First-principles data

When the orthorhombic Ag$_2$InSnS$_4$(100) surface (space group Pmn2$_1$) (outermost layer S, subsurface 2 Ag and, on the other side, outermost layer InSnS$_2$, subsurface S) is calculated with r2SCAN+rVV10, the γ$_{avg}$ is 0.34 J/m2 and the half the trace of the mean surface stress tensor (tensile positive) is -0.3 N/m. We ran DFT-r2SCAN on the hexagonal GdAuIn(0001) surface (space group P-62m) (outermost layer Au$_2$In$_3$, subsurface Gd$_3$Au and, on the other side, outermost layer Gd$_3$Au, subsurface Au$_2$In$_3$) and found that its γ$_{avg}$ is 1.25 J/m2 and its half the trace of the mean surface stress tensor (tensile positive) is 1.0 N/m. When the rhombohedral Y$_4$Rh$_9$Ge$_5$(0001) surface (space group R-3m) (outermost layer Ge, subsurface Y and, on the other side, outermost layer Y, subsurface 3 Rh) is calculated with DFT-r2SCAN, the γ$_{avg}$ is 1.74 J/m2 and the half the trace of the mean surface stress tensor (tensile positive) is 2.5 N/m. When the (100) surface of spinel MgSc2Se4 (space group Fd-3m) (ending in half a plane of Mg over 2 Se) is calculated with DFT-r2SCAN, the γ$_{avg}$ is 0.51 J/m2 and the half the trace of the mean surface stress tensor (tensile positive) is 1.2 N/m. We ran DFT-r2SCAN on the cubic FeNi$_7$(100) surface (space group Fm-3m) (outermost layer 4 Ni, subsurface FeNi$_3$ and, on the other side, outermost layer FeNi$_3$, subsurface 4 Ni) and found that its γ$_{avg}$ is 2.57 J/m2 and its half the trace of the mean surface stress tensor (tensile positive) is 2.3 N/m. When the monoclinic Ga$_2$AlAsSe$_3$(20-1) surface (space group Cm) (outermost layer Se, subsurface Al and, on the other side, outermost layer Ga, subsurface As) is calculated with r2SCAN+rVV10, the γ$_{avg}$ is 0.66 J/m2 and the half the trace of the mean surface stress tensor (tensile positive) is 0.3 N/m. When the cubic HfTi$_3$N$_4$(210) surface (space group Pm-3m) (outermost layer HfN (out of HfTiN$_2$), subsurface Ti$_2$N$_2$ and, on the other side, outermost layer TiN (out of HfTiN$_2$), subsurface Ti$_2$N$_2$) is calculated with DFT-r2SCAN, the γ$_{avg}$ is 2.29 J/m2 and the half the trace of the mean surface stress tensor (tensile positive) is 1.9 N/m. When the orthorhombic HfZrO$_4$(110) surface (space group Cmmm) (outermost layer O, subsurface Hf and, on the other side, outermost layer O, subsurface Zr) is calculated with DFT-r2SCAN, the γ$_{avg}$ is 1.41 J/m2 and the half the trace of the mean surface stress tensor (tensile positive) is 0.7 N/m. When the hexagonal ScCo$_3$B$_2$(10-10) surface (space group P6/mmm) (outermost layer B, subsurface 2 Co and, on the other side, outermost layer ScCo, subsurface B) is calculated with DFT-r2SCAN, the γ$_{avg}$ is 2.54 J/m2 and the half the trace of the mean surface stress tensor (tensile positive) is 0.2 N/m. We ran DFT-r2SCAN on the tetragonal Mg$_3$ZnIn$_2$(001) surface (space group P4/mmm) (outermost layer Mg, subsurface Zn and, on the other side, outermost layer In, subsurface Mg) and found that its γ$_{avg}$ is 0.72 J/m2 and its half the trace of the mean surface stress tensor (tensile positive) is 0.2 N/m. We ran r2SCAN+rVV10 on the orthorhombic CuHg$_2$AlTe$_4$(100) surface (space group Pmn2$_1$) (outermost layer Hg$_2$Te$_2$, subsurface CuAlTe$_2$ and, on the other side, outermost layer CuAlTe$_2$, subsurface Hg$_2$Te$_2$) and found that its γ$_{avg}$ is 0.34 J/m2 and its half the trace of the mean surface stress tensor (tensile positive) is 0.3 N/m. We ran DFT-r2SCAN on the (110) surface plane of hocartite (Ag$_2$FeSnS$_4$) (outermost layer FeSnS$_2$, subsurface Ag$_2$S$_2$ and, on the other side, outermost layer Ag$_2$S$_2$, subsurface FeSnS$_2$) and found that its γ$_{avg}$ is 0.43 J/m2, its offset of occupied surface levels above the VB edge is 0.19 eV, its E$_{CBM}$ − E$_{SS}$ (lowest unoccupied surface state) is 0.30 eV and its half the trace of the mean surface stress tensor (tensile positive) is 0.4 N/m.